Simulation summary

## LaIrAl₄ [#51]
DFT-r2SCAN results
computed band gap: 0.0 eV